Formula, Space group, System, Method, Remark, Result
gaseous WCl5(thf)⁻, -, "triplet, anion of: pentachloro(tetrahydrofuran)tungsten", ωB97X-D3(BJ), -, zero point energy (ZPE) 3.438 eV
V_O with added Cl near the a-HfO2/a-SiO2 interface, -, at a depth of 1.2 Å in amorphous HfO2 from interface 1, HISS, one site in one model; a metastable level in HSE06; the glass itself may hold the carrier; the same calculation in HSE06 missed its lab check, (0/-1) charge transition level above the a-HfO2 VBM 5.40 eV
4H-SiC, P63mc, "Be–O defect pair (Be_Si–O_i), 4H polytype, charge -1, Cs symmetry, local vibrational mode: the 2nd highest of 4, mostly of atoms other than the defect's O and Be", r2SCAN, -, mode KE fraction on one C (1.36 Å from defect O) 0.78; fraction of the mode's kinetic energy on a nearby Si atom (larger contribution of 2 such atoms) 0.10; fraction of the mode's kinetic energy on a nearby Si atom (smaller contribution of 2 such atoms) 0.10
amorphous InGaZnO4, -, "Ga atom (bonded to 5 O; to 4 O without the defect; 2.59 Å from the defect) at interstitial H (charge +1; as a hydroxyl; nearest metals Zn at 2.6 Å, In at 2.6 Å, Ga at 2.6 Å, In at 2.7 Å and Zn at 2.8 Å)", LAK on r2SCAN geometries, such values missed their lab check; a learned potential made the glass; includes a lasting rearrangement of the glass, gallium-71 quadrupolar coupling C_Q -15.4 MHz
aqueous-phase reaction of OH⁻ with Si(OH)3-SiH(SiH3)2 (Si cluster model) that breaks the Si-Si bond, -, "3 additional explicit H₂O, etchant at 1 mol L⁻¹, associative reaction path", r2SCAN-D4/SMD//B3LYP-D4, this method missed its lab check, "free energy of the pre-reaction complex with respect to the isolated reactants at 25 °C -23.9 kJ/mol; Gibbs energy of activation for TS1 measured from the separated reactants (Si-O formation and H transfer, 25 °C) 31.2 kJ/mol; G(first intermediate, adduct) − G(separated reactants) at 25 °C 6.9 kJ/mol; ΔG of the second intermediate vs. separated reactants (bond broken, new group bound to the center, 25 °C) -44.8 kJ/mol; Gibbs free energy of TS3 (H transfer) relative to the separated reactants at 25 °C -43.0 kJ/mol; relative free energy of the product complex (PC) at 25 °C, with the sum of the isolated reactants set to zero -104.6 kJ/mol"
clean TiN(100), -, "Cl atom (bonded to In, and to Ti of the surface; one of 3 alike) of intact adsorbed InCl3, θ = 0.86 nm⁻²", r2SCAN ΔSCF on r2SCAN+rVV10 geometries, "its lab check passed, but had no case like this; partly dissociated, with a bond stretched by over 18%", Cl 2p3/2 core-level binding energy relative to EF (calibrated against one experimental peak) 198.49 eV
isolated Cu adatom at the A-type step (square microfacet) of Re(0001), -, -, transition-state theory on PBEsol with r2SCAN+rVV10's prefactor, the same calculation in r2SCAN+rVV10 missed its lab check on barriers, rate constant k(25 °C) per path for terrace hops 1.7e+09 s⁻¹; rate constant k(100 °C) per path for terrace hops 7.3e+09 s⁻¹; rate constant k(250 °C) per path for terrace hops 3.8e+10 s⁻¹; rate constant k(400 °C) per path for terrace hops 9.4e+10 s⁻¹
self-trapped holes (a peroxide at charge +2) in amorphous Ga-Zn oxide (Ga:Zn = 2:1), -, "averaged over sites at the VBM, EF = EC, relative to the pristine film", HSE06 (relaxed in HSE06), "a learned potential made the glass; not checked against measurements, and a related check on crystals missed", formation energy of the defect in the +2 charge state 4.85 eV; formation energy of the defect in the +1 charge state 2.71 eV
"mono-Cl-terminated Si(111), one Cl per top-layer Si", -, "etch step (*Si)3SiCl + H(g) → (*Si)2SiHCl + *Si• (H• breaking the Si-Si back bond), 1.15 nm² supercell", r2SCAN+rVV10, the saddle may be that of another motion, "interatomic Si-H distance in the activated complex (bond made by the reaction) 3.27 Å; Si···Si separation in the transition state, a bond that is broken 2.34 Å; minimum possible magnitude of the TS imaginary frequency 352 cm⁻¹"
the reaction Mo(acac)3(g) + 5/4 CH3CH2OH(g) → Mo(s) + 7/2 CH3CCC(CH3)O(g) + 15/4 H2O(g), -, acac: acetylacetonate, r2SCAN+rVV10//rev-vdW-DF2, "this method missed its lab check, putting depositions too far uphill", "ΔE_elec of reaction 9.61 eV; Gibbs reaction energy at 200 °C, all gases at 1 bar each 4.66 eV; Gibbs reaction energy at 300 °C, all gases at 1 bar each 3.71 eV; Gibbs reaction energy at 400 °C, all gases at 1 bar each 2.77 eV"
Al3Sc, Pm-3m, "free-standing 3.07 nm thick (111) film, 13 atomic layers, with 3.5 F atoms/nm² adsorbed in an ordered layer on the top face, 300 K, current along [10-1], by projection on atomic spheres", r2SCAN, -, "G_surf/G_total (ballistic, surface states having over 75% of their weight within 5 Å of the surface) 4 %"
aqueous etching of the Hf-O bond in a Hf(OH)3-OZr(OH)3 cluster modelling doped or mixed HfO2 by anionic HF2⁻, -, "3 additional explicit waters, etchant concentration 1 mol/L, via initial coordination of the entering group to the metal", ωB97M-V/SMD//B3LYP-D4, "this method missed its lab check; includes the metal's uptake of water; the metal may hold too few waters; forms with a further bridge, which can be much lower, were left out", "TS1 electronic energy relative to infinitely separated reactants (Hf-F bond forming, H transferring) -145.8 kJ/mol; ΔE_elec(separated reactants → IM1, bond unbroken, new metal-bound group other than H2O) -224.8 kJ/mol; electronic energy of the second transition state (formation of the Hf–F bond) with respect to the isolated reactants -185.7 kJ/mol; electronic energy of the third transition state (Hf–O bond breaking) with respect to the separated reactants -201.8 kJ/mol"
compacted amorphous SiO2, -, "reaction Si-O + NH3 → Si-NH2 + H-O of one molecule with one Si-O bond, in the product, at one 1.63 Å Si–O bond picked for a low product, with the attacked Si bonded to 4 O, and the leaving O to 2 Si at 138° to the bond", r2SCAN+rVV10, the glass is a bond-switching model; other bonds change too, separation between the Si under attack and the departing O 3.00 Å; internuclear distance r between the attacked silicon and the nitrogen of the attacking molecule 1.76 Å; separation of the migrating hydrogen from the molecule-derived nitrogen 3.41 Å; internuclear distance r from the migrating H to the leaving-group O 0.97 Å
near-interface H interstitial in Si2N2O/Si(001), -, "on the a-Si2N2O side, 4.5 Å from interface 2, bonds to N: 1 at charge +1, 1 at charge -1", HSE06, "one site in one model; its rebonding leaves an atom further out short of a bond; the H stays a proton, with its electrons on the stack's own atoms; its depth differs with its charge", "total spin moment in charge state -1 0.00 μ_B; shortest bond length of the H atom, to N, charge state -1 1.014 Å; Q(H) from IAO analysis, charge state -1 0.33 e"
V_O in a-In-Zn-O (In:Zn = 2:1), -, -, DD-PBE0, a learned potential made the glass; not checked against measurements, "σ over sites of the lowest single-hop barrier for vacancy migration, charge +2 0.23 eV"
MoP, P-6m2, "Sc diffusing by the vacancy mechanism, substitutional on the Mo site, paired with V_Mo", PBEsol on r2SCAN geometries, not checked against measurements; a structure wasn't relaxed in its final electronic state, "vacancy–solute binding energy, positive for attraction 0.07 eV"
first transition state in the aqueous cleavage of the Si-Si bond of SiH2(NH2)-SiH3 (a cluster model of silicon-rich nitride) by OH⁻, -, "3 further explicit waters, etchant at 1 mol/L, associative path; at this point: Si-O forms and H transfer", B3LYP-D4/C-PCM, -, "Si(central)–Si(leaving) bond length 2.347 Å; abs(ν_imag) 836 cm⁻¹; r(Si–O, forming) 3.057 Å; angle between the incoming and leaving groups at the reaction center 68 degrees"
AlTa2C, P63/mmc, "F interstitial (F_i), lowest-energy site, F coordinated by 3 Al and 2 Ta, relative to gas-phase F2", r2SCAN, not checked against measurements, dissolution energy neglecting zero-point vibrations -2.38 eV; ZPE-corrected solution energy -2.37 eV
polar o-Hf0.5Zr0.5O2 co-doped on the cation sublattice with Sc (9.38%) and V (9.38%), -, "no applied stress, one SQS realization with cell contents Hf13Zr13Sc3V3O64", r2SCAN+rVV10, -, mean atomic charge of Sc from Bader analysis 2.13 e; mean atomic charge of Hf from Bader analysis 2.72 e; mean atomic charge of Zr from Bader analysis 2.69 e; mean atomic charge of V from Bader analysis 2.36 e; mean atomic charge of O from Bader analysis -1.31 e
amorphous In-Ga-Zn oxide (In:Ga:Zn = 2:1:1), -, "In atom (bonded to 5 O; 3.55 Å from the defect) at an O vacancy with one H 3.4 Å away (charge -1; as H on metal; the missing O was bonded to 3 In and 1 Zn; the metals nearest to the vacant site are Ga at 1.6 Å, In at 1.7 Å, In at 2.4 Å, Zn at 3.0 Å and In at 3.6 Å)", LAK on r2SCAN geometries, "such values missed their lab check, which had only other elements; a learned potential made the glass; metals trap two of the electrons, and in HSE06 such forms are almost never as stable as charge +1", C_Q(¹¹⁵In) -131 MHz
(111) surface of germanium with every outermost atom terminated by a single hydrogen atom, -, "etch step (*Ge)GeF3 + F2(g) → *GeF + GeF4(g) (F2 breaking the last Ge-Ge back bond; once the site has reacted with 2 HF), cell area 1.25 nm²", r2SCAN+rVV10, not checked against measurements; may include the relief of strain in an etched pit, energy of the separated products relative to the separated reactants -5.67 eV
t-phase HfO2 (space group P42/nmc) with 12.5 cation% Ti, -, "film constrained in plane to the (001) net of the polar phase, biaxially strained by +2%, own lowest-energy orientation, alloy modeled by one Hf28Ti4O64 SQS", LDA, "the same calculation in r2SCAN+rVV10 missed its lab check; the tetragonal cell is distorted, and is tetragonal only on average", relative energy (polar Pca2_1 film = 0) 18.4 meV per formula unit
"hydroxylated monoclinic HfO2(-111), with 2.3 terminal OH and 2.3 bridging OH per nm²", -, "band of the bend of OH bonded to Hf (one mode per cell) at the reacting site before the step O-H* + Ru(EtCp)(dmpd) → O-Ru(EtCp)* + Hdmpd (dmpd = 2,4-dimethylpentadienyl), 1.3 nm² cell", PBEsol, not checked against measurements, infrared band strength per cell for out-of-plane polarisation 19 km/mol
amorphous indium gallium zinc oxide with an atomic ratio of In:Ga:Zn = 4:2:3, -, "In atom (with a share of the trapped electrons; neighbours O at 2.15, 2.16 and 2.20 Å; nearest metal In at 2.88 Å; 2.01 Å from the defect) at an O vacancy with one H 2.8 Å away (charge -1; as H on metal; the missing O was bonded to 3 In; the metals nearest to the vacant site are In at 1.9 Å, In at 2.0 Å, In at 2.5 Å, In at 3.1 Å and In at 3.2 Å)", r2SCAN ΔSCF, "not checked against measurements; a learned potential made the glass; metals trap two of the electrons, and in HSE06 such forms are almost never as stable as charge +1; without the cell's charged background, about 0.2 eV higher per unit of positive charge", In 3d BE shift vs. mean In BE of the defect-free film -0.28 eV
regular Si-Si bond with added NH near the interface of SiO2 on Si0.75Ge0.25(001) strained to Si, -, "in the Si0.75Ge0.25, 1.6 Å away from interface 1", r2SCAN, one site in one model; shallow levels aren't counted; a lower structure may be missing, charge state stable throughout the band gap of Si0.75Ge0.25 0.00 e
clean AlN(10-10) surface, -, "recoil ejection of Al from the surface, θ = 25° from the outward normal, φ random over open azimuths, Al with 3 Al-N surface bonds sitting 0.21 Å beneath the highest atom, 0.93 nm² cell, T = 0 K", r2SCAN molecular dynamics, "not checked against measurements; a weaker kick sends it skimming sideways, and might free it in the end", energy threshold for recoil-induced ejection (E_thr) 15.1 eV; threshold recoil energy normalized to the frozen-atom removal energy 1.29
RuSi, Pm-3m, "Al migration by the vacancy mechanism, on Ru's site, paired with a vacancy of Ru", RPBE on r2SCAN geometries, not checked against measurements; an upper bound; activation energies built on it missed their lab check, "migration barrier in all three dimensions 3.46 eV; maximum saddle-point energy of the dopant-moving jumps, with the lowest dopant–vacancy pair as zero 1.18 eV"
"GaN(0001) with NH2 on three of every four top Ga atoms and NH3 on the fourth, with adsorbed Si2Cl6", -, molecularly adsorbed at 0.95 per nm², r2SCAN+rVV10, "the slab has an unscreened polarization field; at best metastable, as a reacted form is lower in r2SCAN+rVV10", "distortion energy of the surface on adsorption 0.00 eV; E(adsorbate in adsorbed geometry) − E(relaxed free adsorbate) 0.07 eV; interaction energy of the deformed adsorbate and surface -0.58 eV; ΔEc,nl on adsorption (nonlocal dispersion term) -0.42 eV"
[Hf(C3H2O4)2(OH)2]2- (solvent: water), -, "octahedral, singlet, ligand bound by 4 carboxyl O; ligand, in any protonation state: malonate", B3LYP-D4/C-PCM with 12 explicit outer waters, -, "average bond distance between Hf and the carboxyl O of the ligand 2.147 Å; mean Hf–O(hydroxo) distance 2.023 Å; hydrogen-bond number NHB (donor: solute, acceptor: outer waters) 2; number of H-bonds accepted by the solute from the outer waters 9"
clean anatase TiO2(101), -, "F atom (bonded to H, and to Ti of the surface; donating an H bond to O) of intact adsorbed HF, θ = 0.86 nm⁻²", r2SCAN ΔSCF on r2SCAN+rVV10 geometries, not checked against measurements, "EB(F 1s) − EB(F 1s, F bonded to H in HF gas) -1.77 eV; initial-state contribution to the F 1s core-level shift relative to F bonded to H in gas-phase HF 0.89 eV; core-hole screening part of the F 1s CLS relative to F bonded to H in an isolated HF molecule -2.66 eV"
Zr(CH3)2Cp2 adsorbed on Al-terminated D023-ZrAl3(110), -, -, RPBE//rev-vdW-DF2, the same calculation in rev-vdW-DF2 missed its lab check, "ΔE_ads (negative for stable adsorption) 0.20 eV; E_f [reference phases: Zr(s), CH4(g), H2(g)] 12.80 eV"
N vacancy with added O near the Si3N4/Si(001) interface, -, at a depth of 2.1 Å in amorphous Si3N4 from interface 1, TASK, one site in one model; one charge is only metastable; includes a wider rearrangement of the stack; the defect moves or rebonds away from this site; the same calculation in HSE06 missed its lab check, (0/-1) charge transition level above the Si VBM -0.83 eV